DFT-r2SCAN run on InAl₄N₂P₃ (R3m, rhombohedral) finished: a-axis lattice constant = 3.649 Å, lattice parameter c = 44.87 Å
DFT-PBEsol run on MnFe5PtPd (Amm2), Ir substituting for Pt, 1 in 4 finished: a-axis lattice constant = 3.046 Å, unit cell dimension b = 8.170 Å, lattice parameter c = 8.081 Å, doped-site bond distance d_avg, averaged over the 14 nearest neighbours = 2.695 Å, volume change per atom = -0.461 %